Simulation summary

At the DFT (PBE) level, orthorhombic Rb2Pd3S4 (space group Fddd) shows a direction-averaged hole mass mh (harmonic mean) of 4.239 m_0.
According to DFT (PBE), monoclinic Y2MgZrO6 (space group P21/c) (remark: doubtful) has a direction-averaged hole mass mh (harmonic mean) of 1.301 m_0.
According to r2SCAN+D3(BJ)-ATM, trigonal ZrSiC2 (space group P3m1) (+1.6% biaxial strain parallel to (0001), zero out-of-plane strain) has a direction-averaged hole mass mh (harmonic mean) of 1.460 m_0.
According to PBEsol+D3, trigonal Mg3H4O5 (space group P-3m1) has a direction-averaged hole mass mh (harmonic mean) of 1.176 m_0.
According to DFT (PBEsol), orthorhombic SnHfSi2O8 (space group Imm2) (under biaxial strain of -0.8% in the (001) plane) has a direction-averaged hole mass mh (harmonic mean) of 1.534 m_0, a strain energy Es of 1.707 meV per atom and a mean in-plane stress σ∥ (positive = tensile) of -3.001 GPa.
According to r2SCAN meta-GGA, monoclinic ordered W0.5Mo0.5O2 (space group Cm) (4.5 GPa) has a direction-averaged hole mass mh (harmonic mean) of 0.424 m_0.
According to DFT (PBE), orthorhombic SrPbTi2O6 (space group Pmm2) (16 GPa) (remark: doubtful) has a direction-averaged hole mass mh (harmonic mean) of 0.835 m_0.
According to DFT (PBEsol), rhombohedral AlInGa2S6 (space group R3) (under biaxial strain of +2.4% in the (0001) plane) has a direction-averaged hole mass mh (harmonic mean) of 0.654 m_0, a strain energy Es of 12.01 meV per atom and a mean in-plane stress σ∥ (positive = tensile) of 4.251 GPa.
At the r2SCAN+rVV10 level, tetragonal ZrSiO4 (zirconium silicate) (space group P-421m) (2.5 GPa) shows a direction-averaged hole mass mh (harmonic mean) of 2.164 m_0.
At the DFT (PBE) level, MgCdSn2O6 (space group R3) (+4.5% uniaxial strain along [0001]) shows a direction-averaged hole mass mh (harmonic mean) of 2.246 m_0.
According to DFT-LDA, HfZrTiSiO8 (space group P2) (remark: doubtful) has a direction-averaged hole mass mh (harmonic mean) of 2.801 m_0.
According to DFT-LDA, rhombohedral CsCdAs3O6 (space group R3) (remark: doubtful) has a direction-averaged hole mass mh (harmonic mean) of 1.061 m_0.